First-principles data

K3CuO2 (space group P41212)
functional: r2SCAN+U, quasi-harmonic to first order
average linear thermal expansion coefficient at 300 K (r2SCAN+U): 28.1 ppm/K
Grüneisen γ (r²SCAN+U, 300 K): 1.45
r2SCAN+U thermal pressure coefficient at 300 K: 2.69 MPa/K

BiGaO3 (space group Pmc2_1)
functional: a learned potential, harmonic, on a structure that the potential relaxed and DFT didn't
frequency of the softest zone-centre optic mode with a machine-learning interatomic potential (negative when imaginary): 31 cm^-1
maximum phonon frequency at Γ from a machine-learned interatomic potential (no NAC): 718 cm^-1
minimum phonon frequency over cell-doubling q-points with a machine-learned interatomic potential (negative values denote imaginary frequencies): 17 cm^-1
MLIP minimum phonon frequency ω_min (negative if imaginary, otherwise 0): 0 cm^-1
maximum phonon frequency (machine-learning potential): 755 cm^-1
average phonon frequency from a machine-learning interatomic potential: 326 cm^-1

Pd2PtAl6 (space group P-3m1)
functional: r2SCAN, for the best-conducting or the mean polarisation
lowest plasmon energy (best-conducting or mean polarization): 2.95 eV

GaAl4P5 (space group Cmc2_1)
functional: r2SCAN+rVV10
modulus of rigidity (G): 51 GPa
modulus of elasticity: 128 GPa

Re2IrB6 (space group Cmcm)
functional: DFT-r2SCAN
density: 12.75 g/cc
decomposition energy (negative if stable): 9 meV/atom
energy of cohesion: 6.95 eV/atom
DOS at the Fermi level: 0.23 per eV per atom

AuGe (space group Pmma), non-spin-polarized
functional: DFT-r2SCAN
mean atomic volume: 20.5 Å^3/atom

ScSbSe3 (space group Pnma)
functional: r2SCAN+rVV10
total magnetic moment per atom: 0.00 μ_B/atom

Li3MgGeP3 (space group C2221)
functional: DFT-r2SCAN
total magnetic moment per atom: 0.00 μ_B/atom

(130)-oriented beta-WB surface
functional: DFT-r2SCAN
vacuum work function: 4.81 eV

Ca2Ni2Cd (space group Immm)
functional: DFT-r2SCAN
mean atomic volume: 20.5 Å^3/atom

Y3C2 (space group R-3m)
functional: DFT-r2SCAN
formation enthalpy: -0.42 eV/atom

Ga3P4H3 (space group Cmc21)
functional: HSEsol, of the electrons alone, at long wavelengths
optical anisotropy Δn: 0.017
refr. index: 2.693